| compound | space group | case | theory | remark | result |
|---|---|---|---|---|---|
| SiI<sub>3</sub>CH<sub>3</sub>* on tetragonal MoSi<sub>2</sub>(110) (Mo/Si termination) | - | - | RPBE//rev-vdW-DF2 | the same calculation in rev-vdW-DF2 missed its lab check | adsorption energy (negative if bound) -1.19 eV; formation energy (against CH4(g), SiH4(g), HI(g) and H2(g)) -2.78 eV |
| cubic magnesium oxide (MgO) | Fm-3m | sheared along [11-2] on (111), cell otherwise free to relax | DFT (PBEsol) | past the first instability in r2SCAN | true shear stress (at 42% shear strain) 28.0 GPa; true shear stress (at 45.5% shear strain) 27.7 GPa; true shear stress (at 49% shear strain) 27.2 GPa |
| α-cristobalite SiO<sub>2</sub>(101) with single silanols (one OH per surface Si) at 4.9 per nm² | - | reaction O-Hf(MeCp)2(OMe)* + NH3 → O-Hf(MeCp)2(NH2)* + MeOH (co-reactant's ligand exchange; following O-H* + Hf(MeCp)2Me(OMe) → O-Hf(MeCp)2(OMe)* + CH4; the grafted Hf is bonded to one O of the surface), surface supercell of 1.63 nm² | r²SCAN+rVV10 | this method missed its lab check on barriers; a higher saddle may lie on the way; a lower path may exist | activation barrier (from the adsorbed state) 1.40 eV; transition-state energy (relative to the separated reactants) 0.90 eV; reverse barrier (from an intermediate) 0.95 eV |
| bare Co(0001) slab | - | bis(cyclopentadienyl)cobalt adsorbed, surface cell area 0.84 nm², p = 10 Pa | transition-state theory on optB88-vdW//r²SCAN+rVV10 | not checked against measurements; crowded by its periodic images; the adsorbed molecule has a nearly broken bond | log10 of the equilibrium fractional coverage by the intact molecule, ignoring reactions (250 °C) -0.5 |
| perovskite-type CaTiO<sub>3</sub> co-doped on the Ti sublattice with 1 Ga and 1 Nb per 8 formula units | - | 0 K clamped monodomain response, lowest-energy atomic arrangement found, zero-stress geometry in P1, axes a<sub>pc</sub> ≤ b<sub>pc</sub> ≤ c<sub>pc</sub> | r²SCAN+rVV10 with PBEsol's Born charges and ε∞ | this method missed its lab check; functionals disagree on how polar it is; the cell is polar, so this may be a frozen ferroelectric's response; r2SCAN+rVV10 overestimates undoped CaTiO3's permittivity | lowest principal static permittivity 104; middle principal static permittivity 126; highest principal static permittivity 352 |
| reaction Al(iPr-amd)(CH3)2* → Al(iPr-amd)(CH3)* + CH3* on Cu(111) | - | iPr-amd: N,N'-diisopropylacetamidinate | harmonic transition-state theory on r²SCAN+rVV10//rev-vdW-DF2 | the same calculation in rev-vdW-DF2 missed its lab check on barriers | log10 of the forward rate constant in s⁻¹ (200 °C) 4.8; log10 of the forward rate constant in s⁻¹ (300 °C) 5.8; log10 of the forward rate constant in s⁻¹ (400 °C) 6.6; log10 of the backward rate constant in s⁻¹ (300 °C, per site at unit coverages) 3.8; log10 of the reaction probability per collision from the gas (300 °C) -2.2 |
| reaction H<sub>2</sub>O* + I* → HI* + OH* on Si-terminated Mo<sub>3</sub>Si(110) | - | - | harmonic transition-state theory on r²SCAN+rVV10//rev-vdW-DF2 | the same calculation in rev-vdW-DF2 missed its lab check on barriers | log10 of the forward rate constant in s⁻¹ (200 °C, per site at unit coverages) 4.7; log10 of the forward rate constant in s⁻¹ (300 °C, per site at unit coverages) 6.0; log10 of the forward rate constant in s⁻¹ (400 °C, per site at unit coverages) 6.9; log10 of the backward rate constant in s⁻¹ (300 °C, per site at unit coverages) 11.2 |
| a-InGaZnO (In:Ga:Zn = 1:3:6) | - | Zn atom (bonded to 4 O; 2.78 Å from the defect) (the lower in coupling of 2 such) at interstitial H (charge +1; as a hydroxyl; nearest metals Zn at 2.5 Å, In at 2.5 Å, Zn at 2.8 Å, In at 2.8 Å and Zn at 2.8 Å) | HSE06 on r²SCAN geometries | such values missed their lab check; a learned potential made the glass | quadrupole coupling C_Q of ⁶⁷Zn 33.0 MHz |
| AlHCl(ads) → AlCl(ads) + H(ads) on Al-terminated Al<sub>3</sub>Ti(110) | - | - | optB88-vdW//rev-vdW-DF2 | this method puts whole depositions too far uphill | reaction energy (each species adsorbed separately) 0.09 eV |
| amorphous HfO<sub>2</sub> with 6.7 OH/nm² | - | reaction [C4H4N]* + HfCp(NMe2)3 → NMe2* + [C4H4N]Hf(C5H5)(NMe2)2 (HfCp(NMe2)3 = (cyclopentadienyl)tris(dimethylamido)hafnium) at a full inhibitor layer of pyrrole (bound by pyrrole + OH* → C4H4N* + H2O; 3.3 per nm²), less one molecule per cell,, supercell area of 1.19 nm² | HSE06-D3(BJ)//r²SCAN+rVV10 | not checked against measurements; one patch of a glass that a learned potential made | reaction energy (from the separated reactants to the adsorbed products) -1.36 eV; reaction energy (from the separated reactants to the separated products) -0.05 eV |
| a-InZnO (In:Zn = 1:3) | - | Zn atom (bonded to 4 O at 1.92 to 2.18 Å), quenched sample no. 3, free of defects | r2SCAN meta-GGA | such values missed their lab check; a learned potential made the glass | quadrupole coupling C_Q of ⁶⁷Zn 28.9 MHz; field-gradient asymmetry η 0.78 |
| aqueous cleavage of the Si-O bond of SiF3-OGe(OH)3 (a cluster model of SiGe's oxide) by water (helped by H3PO4) | - | 3 additional explicit H₂O, etchant at 1 mol L⁻¹, associative reaction path | LC-ωPBE-D3(BJ)/SMD//B3LYP-D4 | this method missed its lab check | Gibbs energy of the reactant complex relative to the separated reactants (25 °C) 28.6 kJ/mol; Gibbs energy of the first transition state relative to the separated reactants (Si-O forms, 25 °C) 34.7 kJ/mol; Gibbs energy of the first intermediate relative to the separated reactants (adduct, 25 °C) -3.1 kJ/mol; Gibbs energy of the second transition state relative to the separated reactants (Si-O forms, 25 °C) 29.3 kJ/mol; Gibbs energy of the second intermediate relative to the separated reactants (adduct, 25 °C) 16.2 kJ/mol; Gibbs energy of the third transition state relative to the separated reactants (Si-O breaks and H transfer, 25 °C) 40.1 kJ/mol |
| orthorhombic titanium disilicide (TiSi<sub>2</sub>) | Cmcm | O<sub>i</sub>, O incorporated from H<sub>2</sub>O with loss of H<sub>2</sub>, at its preferred site coordinated to 2 Si and 2 Ti | RPBE on rescaled r²SCAN geometries | not checked against measurements | solution energy (without zero-point energy) 2.14 eV; solution energy (with zero-point energy from r2SCAN) 1.94 eV |
| asymmetric 86° (8 -9 1 5)/(4 -3 -1 -15) grain boundary in hcp Ru | - | - | RPBE | not checked against measurements | grain boundary energy 2.08 J/m² |
| formation of [SiCl<sub>3</sub>]⁻ together with rearranged [SiH<sub>3</sub>O]⁺ by electron impact on SiCl<sub>3</sub>(OSiH<sub>3</sub>)(g) | - | - | CCSD(T)//ωB97X-D3(BJ) | not checked against measurements | thermochemical threshold energy at 0 K 9.13 eV |
| 4H-silicon carbide | - | Pd<sub>Si</sub>, most stable geometry for each charge state | HSE06 hybrid DFT | not checked against measurements | relaxation volume (charge 0) 6.2 Å³; slope of the formation energy with tensile biaxial strain in the (001) plane (charge 0) -127 meV/%; slope of the formation energy with tensile strain under uniaxial stress along [100] (charge 0, minimum over orientations) -73 meV/%; slope of the formation energy with tensile strain under uniaxial stress along [100] (charge 0, maximum over orientations) -4 meV/% |